Relaxed structures from a DFT study of SiH2Cl2 adsorbed on Ge(111), with one Cl on each top Ge atom

They can include metastable forms and reference structures, such as a clean host or a free molecule. Learned potentials proposed many of the starting structures, and made any amorphous part.

A slab (Cl11Ge54H11Si), relaxed in r2SCAN+rVV10 with the first 27 atoms held:
77
Lattice="11.9997 0 0 -5.9999 10.3921 0 0 0 32" pbc="T T F"
H 0 0 5
H 4 0 5
H 8 0 5
H -2 3.464 5
H 2 3.464 5
H 6 3.464 5
H -4 6.928 5
H 0 6.928 5
H 4 6.928 5
Ge 0 0 6.541
Ge 4 0 6.541
Ge 8 0 6.541
Ge -2 3.464 6.541
Ge 2 3.464 6.541
Ge 6 3.464 6.541
Ge -4 6.928 6.541
Ge 0 6.928 6.541
Ge 4 6.928 6.541
Ge 0 2.309 7.357
Ge 4 2.309 7.357
Ge 8 2.309 7.357
Ge -2 5.773 7.357
Ge 2 5.773 7.357
Ge 6 5.773 7.357
Ge -4 9.237 7.357
Ge 0 9.237 7.357
Ge 4 9.237 7.357
Ge 0.004 2.308 9.794
Ge 4.003 2.308 9.793
Ge 8.003 2.308 9.793
Ge -1.996 5.773 9.793
Ge 2.003 5.772 9.792
Ge 6.003 5.772 9.793
Ge -3.996 9.236 9.794
Ge 0.003 9.236 9.793
Ge 4.004 9.235 9.793
Ge 2.005 1.152 10.616
Ge 6.005 1.152 10.612
Ge 10.005 1.152 10.612
Ge 0.006 4.617 10.614
Ge 4.004 4.617 10.613
Ge 8.006 4.617 10.611
Ge -1.995 8.081 10.617
Ge 2.005 8.08 10.614
Ge 6.005 8.08 10.616
Ge 2.008 1.151 13.066
Ge 6.006 1.152 13.059
Ge 10.007 1.151 13.06
Ge 0.008 4.616 13.062
Ge 4.006 4.615 13.061
Ge 8.006 4.615 13.058
Ge -1.994 8.08 13.066
Ge 2.006 8.078 13.062
Ge 6.007 8.078 13.066
Ge -1.992 3.46 13.833
Ge 2.008 3.46 13.841
Ge 6.008 3.461 13.836
Ge -3.991 6.921 13.843
Ge 0.008 6.924 13.842
Ge 4.008 6.923 13.841
Ge -5.992 10.388 13.841
Ge -1.989 10.389 13.844
Ge 2.008 10.388 13.834
Cl 4.026 0.002 15.999
Cl -1.994 3.47 15.988
Cl 2.015 3.458 15.996
Cl 6.017 3.46 15.988
Cl -3.987 6.907 15.998
Cl 0.013 6.924 15.997
Cl 4.011 6.921 15.996
Cl -5.997 10.39 15.998
Cl 2.003 10.39 15.99
H 9.137 1.543 18.519
Cl 6.306 1.355 18.973
Cl 8.1 4.184 18.979
Si 8.128 2.183 19.38
H 8.406 2.002 20.815

A slab (Cl11Ge54H11Si), relaxed in r2SCAN+rVV10 with the first 27 atoms held:
77
Lattice="11.9997 0 0 -5.9999 10.3921 0 0 0 32" pbc="T T F"
H 0 0 5
H 4 0 5
H 8 0 5
H -2 3.464 5
H 2 3.464 5
H 6 3.464 5
H -4 6.928 5
H 0 6.928 5
H 4 6.928 5
Ge 0 0 6.541
Ge 4 0 6.541
Ge 8 0 6.541
Ge -2 3.464 6.541
Ge 2 3.464 6.541
Ge 6 3.464 6.541
Ge -4 6.928 6.541
Ge 0 6.928 6.541
Ge 4 6.928 6.541
Ge 0 2.309 7.357
Ge 4 2.309 7.357
Ge 8 2.309 7.357
Ge -2 5.773 7.357
Ge 2 5.773 7.357
Ge 6 5.773 7.357
Ge -4 9.237 7.357
Ge 0 9.237 7.357
Ge 4 9.237 7.357
Ge 0.002 2.307 9.794
Ge 4.003 2.306 9.794
Ge 8.002 2.307 9.794
Ge -1.998 5.771 9.793
Ge 2.002 5.771 9.793
Ge 6.003 5.771 9.793
Ge -3.998 9.236 9.793
Ge 0.002 9.235 9.794
Ge 4.003 9.235 9.793
Ge 2.004 1.151 10.616
Ge 6.004 1.151 10.616
Ge 10.004 1.151 10.616
Ge 0.004 4.615 10.614
Ge 4.004 4.615 10.612
Ge 8.004 4.615 10.615
Ge -1.997 8.08 10.614
Ge 2.004 8.079 10.614
Ge 6.005 8.08 10.614
Ge 2.003 1.149 13.065
Ge 6.006 1.149 13.066
Ge 10.004 1.149 13.065
Ge 0.003 4.614 13.062
Ge 4.005 4.61 13.059
Ge 8.004 4.614 13.063
Ge -1.998 8.08 13.063
Ge 2.006 8.077 13.062
Ge 6.003 8.077 13.062
Ge -1.994 3.459 13.841
Ge 2.005 3.459 13.838
Ge 6.006 3.458 13.841
Ge -3.995 6.922 13.843
Ge 0.005 6.924 13.834
Ge 4.006 6.918 13.837
Ge -5.995 10.384 13.844
Ge -1.994 10.388 13.843
Ge 2.007 10.384 13.845
Cl -1.987 3.458 15.997
Cl 2.025 3.467 15.993
Cl 6.004 3.468 15.994
Cl -3.994 6.921 15.997
Cl 0.006 6.926 15.991
Cl 4.025 6.925 15.992
Cl -5.991 10.381 15.998
Cl -1.99 10.388 15.998
Cl 2.014 10.375 15.999
H 1.767 5.978 18.306
Cl 4.004 4.304 18.972
Si 2.761 5.87 19.386
Cl 3.829 7.609 19.469
H 2.148 5.64 20.706

A slab (Cl11Ge54H11Si), relaxed in r2SCAN+rVV10 with the first 27 atoms held:
77
Lattice="11.9997 0 0 -5.9999 10.3921 0 0 0 32" pbc="T T F"
H 0 0 5
H 4 0 5
H 8 0 5
H -2 3.464 5
H 2 3.464 5
H 6 3.464 5
H -4 6.928 5
H 0 6.928 5
H 4 6.928 5
Ge 0 0 6.541
Ge 4 0 6.541
Ge 8 0 6.541
Ge -2 3.464 6.541
Ge 2 3.464 6.541
Ge 6 3.464 6.541
Ge -4 6.928 6.541
Ge 0 6.928 6.541
Ge 4 6.928 6.541
Ge 0 2.309 7.357
Ge 4 2.309 7.357
Ge 8 2.309 7.357
Ge -2 5.773 7.357
Ge 2 5.773 7.357
Ge 6 5.773 7.357
Ge -4 9.237 7.357
Ge 0 9.237 7.357
Ge 4 9.237 7.357
Ge 0.003 2.308 9.793
Ge 4.004 2.308 9.793
Ge 8.001 2.309 9.793
Ge -1.997 5.771 9.794
Ge 2.003 5.771 9.794
Ge 6.003 5.769 9.793
Ge -3.997 9.235 9.793
Ge 0.003 9.236 9.794
Ge 4.002 9.235 9.793
Ge 2.005 1.152 10.61
Ge 6.004 1.152 10.616
Ge 10.002 1.153 10.61
Ge 0.005 4.616 10.615
Ge 4.004 4.615 10.616
Ge 8.005 4.616 10.618
Ge -1.995 8.08 10.615
Ge 2.004 8.08 10.615
Ge 6.004 8.077 10.61
Ge 2.008 1.152 13.056
Ge 6.005 1.151 13.065
Ge 10.003 1.153 13.056
Ge 0.007 4.615 13.064
Ge 4.005 4.614 13.066
Ge 8.007 4.616 13.069
Ge -1.994 8.08 13.063
Ge 2.006 8.079 13.064
Ge 6.006 8.075 13.056
Ge -1.99 3.458 13.844
Ge 2.007 3.458 13.842
Ge 6.008 3.46 13.843
Ge -3.992 6.926 13.844
Ge 0.007 6.923 13.841
Ge 4.008 6.924 13.84
Ge -5.994 10.387 13.817
Ge -1.994 10.388 13.842
Ge 2.008 10.388 13.84
Cl -1.974 3.442 15.999
Cl 2.005 3.438 15.996
Cl 6.011 3.457 15.998
Cl -3.994 6.943 15.998
Cl 0.009 6.92 15.996
Cl 4.016 6.925 15.996
Cl -2.007 10.389 15.995
Cl 2.017 10.387 15.996
Cl 6.004 10.382 15.971
Cl 0.247 2.033 19.036
Cl -4.054 9.539 19.023
H 5.086 9.799 18.951
Si 0.224 0.073 19.609
H 0.141 0.018 21.078

A slab (Cl11Ge54H11Si), relaxed in r2SCAN+rVV10 with the first 27 atoms held:
77
Lattice="11.9997 0 0 -5.9999 10.3921 0 0 0 32" pbc="T T F"
H 0 0 5
H 4 0 5
H 8 0 5
H -2 3.464 5
H 2 3.464 5
H 6 3.464 5
H -4 6.928 5
H 0 6.928 5
H 4 6.928 5
Ge 0 0 6.541
Ge 4 0 6.541
Ge 8 0 6.541
Ge -2 3.464 6.541
Ge 2 3.464 6.541
Ge 6 3.464 6.541
Ge -4 6.928 6.541
Ge 0 6.928 6.541
Ge 4 6.928 6.541
Ge 0 2.309 7.357
Ge 4 2.309 7.357
Ge 8 2.309 7.357
Ge -2 5.773 7.357
Ge 2 5.773 7.357
Ge 6 5.773 7.357
Ge -4 9.237 7.357
Ge 0 9.237 7.357
Ge 4 9.237 7.357
Ge 0.003 2.307 9.793
Ge 4.003 2.307 9.793
Ge 8.003 2.307 9.793
Ge -1.996 5.772 9.793
Ge 2.003 5.771 9.793
Ge 6.003 5.771 9.793
Ge -3.996 9.235 9.793
Ge 0.002 9.235 9.793
Ge 4.003 9.236 9.793
Ge 2.005 1.151 10.613
Ge 6.005 1.151 10.612
Ge 10.005 1.152 10.615
Ge 0.005 4.616 10.614
Ge 4.005 4.616 10.612
Ge 8.005 4.616 10.613
Ge -1.995 8.08 10.618
Ge 2.004 8.08 10.614
Ge 6.005 8.08 10.614
Ge 2.006 1.151 13.061
Ge 6.006 1.15 13.06
Ge 10.006 1.151 13.063
Ge 0.005 4.616 13.062
Ge 4.007 4.615 13.059
Ge 8.008 4.616 13.061
Ge -1.994 8.081 13.069
Ge 2.004 8.081 13.062
Ge 6.007 8.081 13.063
Ge -1.992 3.46 13.841
Ge 2.008 3.46 13.834
Ge 6.01 3.459 13.833
Ge -3.993 6.923 13.843
Ge 0.008 6.923 13.843
Ge 4.007 6.924 13.833
Ge -5.992 10.389 13.842
Ge -1.992 10.391 13.845
Ge 2.007 10.389 13.841
Cl 4.012 0.01 15.998
Cl 2.02 3.448 15.989
Cl 6.01 3.443 15.988
Cl -1.988 3.458 15.995
Cl 0.02 6.916 15.998
Cl 4.013 6.92 15.992
Cl 8.005 6.915 15.998
Cl -5.985 10.386 15.995
Cl 2.009 10.385 15.995
H 5.185 5.189 18.519
H 2.734 5.132 18.606
Cl 4.036 2.598 18.991
Si 3.994 4.632 19.183
Cl 4.053 5.144 21.156
